DFT results

monoclinic AgMgCl3 in #11
functional: PBEsol
cell parameter a: 7.065 Å
length of lattice vector b: 3.712 Å
c-axis lattice parameter: 8.918 Å
calculated density: 3.407 g cm⁻³
avg. NN distance rNN: 2.465 Å
angle between the a and c axes of the conventional cell: 96.22 deg

CaTe3O8 in C2/c, P substituting for O (site 2 of 4), 1 in 16
functional: HSE06
cell parameter a: 13.06 Å
length of lattice vector b: 5.827 Å
c-axis lattice parameter: 11.39 Å
⟨dNN⟩ at the dopant site: 1.600 Å
change in cell volume per atom: 10.65 %

orthorhombic AlVZnO4 in #74
functional: r²SCAN
cell parameter a: 5.718 Å
length of lattice vector b: 5.827 Å
c-axis lattice parameter: 8.433 Å

CaZnIn5 in P4/mmm, Hg substituting for Zn, 1 in 4
functional: r²SCAN
cell parameter a: 4.862 Å
c-axis lattice parameter: 7.497 Å
mean distance between the dopant and its 8 nearest neighbours: 2.961 Å
change in cell volume per atom: 1.710 %

tetragonal BiAg2BaAs in #129
functional: r²SCAN
cell parameter a: 4.743 Å
c-axis lattice parameter: 11.70 Å

InGaP2 in P-4m2, Si substituting for P (next to 4 In), 1 in 12
functional: r²SCAN
cell parameter a: 3.979 Å
c-axis lattice parameter: 17.43 Å
mean distance between the dopant and its 4 nearest neighbours: 2.557 Å

rhombohedral BiK2RbI6 in #146, In_{Bi}, site fraction 1/4
functional: HSE06
cell parameter a: 8.753 Å
c-axis lattice parameter: 22.84 Å
mean distance between the dopant and its 6 nearest neighbours: 2.946 Å
change in cell volume per atom: -1.179 %

zinc blende InSb
functional: r²SCAN
cell parameter a: 6.558 Å
measured: a = 6.479 Å (zincblende)

rhombohedral Cr7W in #166
functional: r²SCAN
cell parameter a: 8.142 Å
c-axis lattice parameter: 10.02 Å

rhombohedral SnTlFe2O6 in #146, Si_{Sn}, site fraction 1/4
functional: r²SCAN
cell parameter a: 5.304 Å
c-axis lattice parameter: 14.23 Å
mean distance between the dopant and its 6 nearest neighbours: 1.825 Å
change in cell volume per atom: -1.824 %

chalcopyrite MgSiP2 in #122, Cu_{Mg}, site fraction 1/16
functional: r²SCAN
cell parameter a: 5.702 Å
c-axis lattice parameter: 10.17 Å
mean distance between the dopant and its 4 nearest neighbours: 2.363 Å
change in cell volume per atom: -0.923 %

CdSe in Fm-3m, Ru substituting for Cd, 3.7% Ru
functional: r²SCAN
cell parameter a: 5.670 Å
mean distance between the dopant and its 6 nearest neighbours: 2.576 Å
change in cell volume per atom: -0.835 %

tetragonal Cd2GeSe4 in #121
functional: HSE06
cell parameter a: 6.185 Å
c-axis lattice parameter: 10.63 Å
calculated density: 5.009 g cm⁻³
avg. NN distance rNN: 2.449 Å
shortest interatomic contact: 2.364 Å

RuNiSi in P3m1, Pt substituting for Ru (next to 5 Ni, 3 Ru and 6 Si), 8.33% Pt
functional: r²SCAN
cell parameter a: 4.019 Å
c-axis lattice parameter: 5.094 Å
mean distance between the dopant and its 14 nearest neighbours: 2.677 Å
change in cell volume per atom: 0.680 %

trigonal Bi3Sn3Cu5Au in #156
functional: r²SCAN
cell parameter a: 4.302 Å
c-axis lattice parameter: 15.53 Å

orthorhombic PbO2 in #62, Al_{Pb}, site fraction 1/8
functional: r²SCAN
cell parameter a: 8.192 Å
length of lattice vector b: 3.430 Å
c-axis lattice parameter: 5.577 Å
mean distance between the dopant and its 7 nearest neighbours: 2.101 Å
change in cell volume per atom: -2.220 %

Li2BaSrP2 in C2/m
functional: PBEsol
cell parameter a: 7.648 Å
length of lattice vector b: 4.416 Å
c-axis lattice parameter: 8.189 Å
calculated density: 3.611 g cm⁻³
avg. NN distance rNN: 2.782 Å
mean nearest-neighbour (NN) distance of strontium for a coordination number of 12: 3.172 Å

Ga7AlSb8 in R3m
functional: r²SCAN
cell parameter a: 4.343 Å
c-axis lattice parameter: 84.96 Å

orthorhombic NbSrB4 in #65
functional: r²SCAN
cell parameter a: 3.135 Å
length of lattice vector b: 5.428 Å
c-axis lattice parameter: 7.894 Å
calculated density: 5.533 g cm⁻³
avg. NN distance rNN: 2.101 Å
mean nearest-neighbour (NN) distance of niobium for a coordination number of 12: 2.457 Å

tetragonal PtCoFe6 in #123, Mn_{Fe} (site 3 of 3), Mn doping level: 16.7%
functional: PBEsol
cell parameter a: 4.055 Å
c-axis lattice parameter: 5.744 Å
mean distance between the dopant and its 8 nearest neighbours: 2.535 Å
change in cell volume per atom: 0.179 %

triclinic Al2Ga4As5Sb in #1
functional: r²SCAN
cell parameter a: 4.055 Å
length of lattice vector b: 6.683 Å
c-axis lattice parameter: 10.72 Å

tetragonal perovskite TiPbO3, Li_{Ti}, site fraction 1/6
functional: r²SCAN
cell parameter a: 3.804 Å
c-axis lattice parameter: 4.589 Å
mean distance between the dopant and its 5 nearest neighbours: 2.162 Å
change in cell volume per atom: 0.208 %

orthorhombic TcSrO3 in #74
functional: r²SCAN
cell parameter a: 5.553 Å
length of lattice vector b: 7.855 Å
c-axis lattice parameter: 5.578 Å

hexagonal Al3InTe4 in #186
functional: r²SCAN+D3(BJ)
cell parameter a: 4.131 Å
c-axis lattice parameter: 35.01 Å

CsAsH2 in Cm
functional: HSE06
cell parameter a: 8.442 Å
length of lattice vector b: 5.931 Å
c-axis lattice parameter: 4.504 Å
calculated density: 3.091 g cm⁻³
avg. NN distance rNN: 1.955 Å
angle between the a and c axes of the conventional cell: 89.56 deg

trigonal Ga2Sc4CN in #164
functional: r²SCAN
cell parameter a: 3.263 Å
c-axis lattice parameter: 14.25 Å

trigonal Zn2Ag2Ca3P4 in #164
functional: r²SCAN
cell parameter a: 4.212 Å
c-axis lattice parameter: 14.51 Å

Mg4Sc3Ag in P4/mmm, Cd substituting for Sc (14-fold site), 1 in 12
functional: r²SCAN
cell parameter a: 3.492 Å
c-axis lattice parameter: 14.28 Å
mean distance between the dopant and its 14 nearest neighbours: 3.263 Å
change in cell volume per atom: -0.730 %

tetragonal CoHfGe2 in #129, W_{Hf}, site fraction 1/8
functional: r²SCAN
cell parameter a: 3.754 Å
c-axis lattice parameter: 8.727 Å
mean distance between the dopant and its 12 nearest neighbours: 2.817 Å
change in cell volume per atom: -1.548 %

tetragonal In3Pt12Zr in #123
functional: r²SCAN
cell parameter a: 4.019 Å
c-axis lattice parameter: 16.04 Å

CrAlSe3 in Cmc21
functional: r²SCAN+rVV10
cell parameter a: 3.774 Å
length of lattice vector b: 19.37 Å
c-axis lattice parameter: 6.138 Å
calculated density: 4.677 g cm⁻³
avg. NN distance rNN: 2.403 Å
mean nearest-neighbour (NN) distance of aluminum for a coordination number of 4: 2.383 Å

monoclinic GaIn2As3 in #6
functional: r²SCAN
cell parameter a: 7.313 Å
length of lattice vector b: 4.212 Å
c-axis lattice parameter: 10.32 Å